Formula & Symmetry & Case & Theory & Remark & Result \\
\hline
the gas-phase reaction GeMe2(OH)2 → GeMe(OH)2 + Me & - & - & ωB97M(2)//PBE0-D3(BJ) & - & BDE at 298 K 343.1 kJ mol⁻¹ \\
antipolar orthorhombic (Pbca) HfO2 with Sn on 3.12% of the cation sites and uncompensated vacancies on 3.12% of the O sites & - & stress-free, one quasi-random Hf31SnO62 cell & DFT (PBEsol) & not checked against measurements & shortest lattice parameter of the pseudocubic cell 4.985 Å; median of the three pseudocubic lattice parameters 5.054 Å; longest edge of the pseudocubic cell 5.220 Å \\
clean TiN(100) & - & N atom (in C6H18N3Sn; bonded to 2 C and Sn) of reacted Sn(NMe2)4 (split into C6H18N3Sn (on Ti) and C2H6N (on Ti)), coverage 0.86 per nm² & r²SCAN ΔSCF on r²SCAN+rVV10 geometries & not checked against measurements; other products may be lower & initial-state term of the N 1s BE shift against N bonded to 2 C and Sn in tetrakis(dimethylamido)tin(IV) vapour, after addition of the work function of the surface without the adsorbate -0.72 eV \\
amorphous gallium zinc oxide with an atomic Ga:Zn ratio of 1:2 & - & O atom (neighbours Ga at 1.87 Å (which has 3 O), Zn at 1.94 Å (4 O), Zn at 1.95 Å (3 O); 2.6 Å from the defect) at an O vacancy holding one H (charge 0; as H on metal; the missing O was bonded to 2 Ga and 1 Zn; nearest metals Zn at 1.9 Å, Ga at 2.0 Å, Ga at 2.0 Å, Zn at 2.5 Å and Ga at 3.3 Å) & r2SCAN meta-GGA & a learned potential made the glass; it may ionize in a larger cell; this form is never the stable one in HSE06 & s-like net spin within the atom's PAW radius 0.005 electrons; p spin population ρp inside the atom's PAW sphere 0.051 electrons \\
CH2C(NH)NH2(ads) → CH2C(N)NH2(ads) + H(ads) on NiSi(111) with mixed Ni/Si termination & - & - & rev-vdW-DF2 & - & dTS(N-H), breaking bond 1.56 Å; magnitude of the imaginary vibrational wavenumber at the saddle point, slab kept rigid 1058 cm⁻¹; net Bader charge on the adsorbate in the activated complex -1.36 e; ZPE(TS) − ZPE(reactant state) -0.21 eV \\
fluorine-on-oxygen substitutional defect in In2O3 (amorphous) & - & mean over sites & r2SCAN meta-GGA & a learned potential made the glass; not checked against measurements; some sites trap no further electrons; some of its traps are shallow in r2SCAN, and may ionise in a larger cell & transition level (1+/1-) below Ec -1.31 eV \\
monoclinic hafnia & P21/c, monoclinic & Au(i) center, charge +1 & r2SCAN meta-GGA & - & Bader effective charge of an individual O atom at a distance of 2.8 Å from the defect center -1.35 e; Bader effective charge of an individual Hf atom at a distance of 3.0 Å from the defect center 2.64 e; Bader effective charge of an individual O atom at a distance of 3.1 Å from the defect center -1.36 e; Bader effective charge of an individual Hf atom at a distance of 3.1 Å from the defect center 2.65 e; Bader effective charge of an individual O atom at a distance of 3.2 Å from the defect center -1.30 e; Bader effective charge of an individual O atom at a distance of 4.3 Å from the defect center -1.33 e \\
one Mo atom on a freestanding ML h-BN membrane with a tetra-vacancy (B site and its three nearest-neighbour sites empty) & - & - & r²SCAN+rVV10 & this method missed its lab check & binding energy at the most stable site, relative to the free atom (positive = bound) 2.63 eV; E_f at the lowest-energy site (μ_Mo = bulk Mo) 3.36 eV; energy at the most stable site relative to an adatom on the pristine sheet -2.38 eV \\
amorphous Si3N4 with 4.3 NH2 and 4.3 NH per nm² & - & etch step (*N)Si(OH)3 + H2O(g) → *NH + Si(OH)4(g) (H2O breaking the last Si-N back bond; once the site has reacted with 2 H2O), at the Si that starts bonded to O at 1.62, O at 1.64, O at 1.64 and N at 1.75 Å, whose 1.75 Å bond breaks, 1.16 nm² cell & HSE06-D3(BJ)//r²SCAN+rVV10 & r2SCAN+rVV10 missed its lab check on barriers; its edge-sharing tetrahedra may be unusually reactive; one patch of a glass that a learned potential made; one site of one small amorphous model; the surface is metastable, as it has a lower form & activation energy from the adsorbed state 1.68 eV; ΔE‡ measured from the separated reactants 1.20 eV; reverse barrier height measured from the adsorbed product state 2.25 eV \\
clean RuAl(110) & - & surface Al atom (bonded to 6 Ru and 2 Al, and to F of the adsorbate; 0.1 Å above the adsorbate-free surface's top heavy atom; one of 2 alike) beside intact adsorbed WF6, coverage 1.00 per nm² & PBEsol ΔSCF on r²SCAN+rVV10 geometries & its lab check passed, but had no case like this; partly dissociated, with a bond stretched by over 18%; its calibration, in a metal, may not carry over; at best metastable, as a reacted form is lower & Al 2p3/2 core-level binding energy relative to EF (calibrated against one experimental peak) 72.44 eV \\
amorphous In-Ga oxide (In:Ga = 1:5) & - & O atom (bonded to 1 In and 3 Ga; 2.67 Å from the defect) at an O vacancy holding one H (charge -1; as H on metal; the missing O was bonded to 1 In and 2 Ga; nearest metals Ga at 1.9 Å, In at 2.0 Å, Ga at 2.4 Å, Ga at 3.4 Å and Ga at 3.6 Å) & LAK on r²SCAN geometries & such values missed their lab check; a learned potential made the glass; metals trap two of the electrons, and in HSE06 such forms are almost never as stable as charge +1; the sign means little, as η is near 1 & ¹⁷O QCC (C_Q) 2.78 MHz \\
*CHCHCHCHCHCH → *CHCHCHCHCHC + *H over Rh(111) & - & - & rev-vdW-DF2 & not checked against measurements & reaction energy with each species adsorbed separately -0.19 eV \\
the gas-phase reaction Sc(NiPr2)3 → Sc(NiPr2)2 + NiPr2 & - & - & ωB97M-V//PBE0-D3(BJ) & not checked against measurements & BDE at 298 K 380.8 kJ mol⁻¹; Gibbs free energy change of the reaction at 298 K and 1 bar 311 kJ mol⁻¹; Gibbs free energy change of the reaction at 500 K and 1 bar 264 kJ mol⁻¹; Gibbs free energy change of the reaction at 700 K and 1 bar 218 kJ mol⁻¹ \\
otherwise bare Si(001)-(2×1) with one C atom immediately beneath the site & - & reaction SiH3* → SiH2* + H* (decomposition of an adsorbed fragment; the group's H moves to a surface Si atom that is three or more bonds from its site, and its Si atom bonds to a surface Si atom that is two bonds from its site) at the two atoms of one dimer (Si-SiH3 and Si-H), 2.36 nm² cell & rev-vdW-DF2//r²SCAN+rVV10 & not checked against measurements; a state with two lone dangling bonds may have a lower, spin-polarized form & reaction energy -0.90 eV \\
gas-phase reaction InMe2Et → InMeEt + Me & - & - & a collision-limit estimate on ωB97M(2)//PBE0-D3(BJ) & not checked against measurements & log₁₀ of the upper-bound high-pressure-limit rate coefficient in s⁻¹ at 200 °C -11.9; log₁₀ of the upper-bound high-pressure-limit rate coefficient in s⁻¹ at 300 °C -6.7; log₁₀ of the upper-bound high-pressure-limit rate coefficient in s⁻¹ at 400 °C -3.1 \\
an O vacancy in a stack of amorphous HfO2 between W(110) electrodes with 6.2 more O per nm² & - & 7.9 Å from the electrode's outer plane at interface 1, in the amorphous HfO2, at a site bonded to 3 Hf, 8.8×10¹³ per cm² & r2SCAN meta-GGA & one site in one model; only metastable here; another charge is nearly as low & defect charge q for the Fermi level at that of the electrode 1 e; Bader charge transfer from defect to electrode, in electrons gained by the electrode 0.34; shortest Hf···Hf distance across the vacancy site 3.38 Å \\